Simulation summary

## FrCuO2 in Cmcm, (100) surface, 5.5 Å film
r2SCAN+D4 results
surface energy: 0.2 J/m2

## CsNa2TaS4 in I-42m, (100) surface, 14.4 Å film
r²SCAN results
surface energy: 0.2 J/m2

## manganese iron arsenide (MnFeAs) in P-62m, #189, (10-10) facet, 21.4 Å thick layer
r²SCAN results
surface energy: 1.3 J/m2

## FeCuSr2O3S in P4/nmm, #129, (100) facet, 7.7 Å thick layer
HSE results
remark: doubtful: it includes the strain energy of another functional's geometry
surface energy: 0.8 J/m2

## intermetallic RbNa2Bi in Fm-3m, #225, (110) facet, 8.5 Å thick layer
r²SCAN results
surface energy: 0.4 J/m2

## potassium copper hydride (KCuH2) in C2/m, #12, (110) facet, 4.2 Å thick layer
GGA-PBEsol results
surface energy: 0.4 J/m2

## intermetallic FrPbBi in Imm2, #44, (010) facet, 10.8 Å thick layer
PET-MAD-S 1.6 (machine-learned potential) results
surface energy: 0.2 J/m2

## niobium silver tin carbide (Nb4AgSnC2) in P-6m2, #187, (11-20) facet, 4.8 Å thick layer
r²SCAN results
surface energy: 2.1 J/m2

## hafnium chromium phosphide (HfCrP) in Pnma, #62, (001) facet, 14.9 Å thick layer
LDA results
remark: doubtful: it includes the strain energy of another functional's geometry
surface energy: 2.5 J/m2

## intermetallic TaFePt2 in I4/mmm, #139, (100) facet, 5.7 Å thick layer
GGA-PBEsol results
surface energy: 2.9 J/m2

## intermetallic VNi3 in Pmmn, #59, (100) facet, 4.0 Å thick layer
GGA-PBEsol results
surface energy: 2.5 J/m2

## intermetallic Zr5Mo in P4/mmm, #123, (110) facet, 4.7 Å thick layer
MACE-MPA-0 (machine-learned potential) results
surface energy: 1.4 J/m2

## copper titanium germanide (CuTiGe) in P63mc, #186, (11-20) facet, 4.1 Å thick layer
r²SCAN results
surface energy: 1.6 J/m2

## Hf3CSb in Cmcm, (100) surface, 3.5 Å film
MS0 results
remark: doubtful: it includes the strain energy of another functional's geometry
surface energy: 2.0 J/m2

## Hg2ZnS3 in Cmc21, (100) surface, 6.0 Å film
r2SCAN+D3(BJ) results
surface energy: 0.4 J/m2

## potassium sodium chromium oxide (KNa2CrO4) in I-42m, #121, (100) facet, 8.6 Å thick layer
r2SCAN+rVV10 results
remark: doubtful: it includes the strain energy of another functional's geometry
surface energy: 0.6 J/m2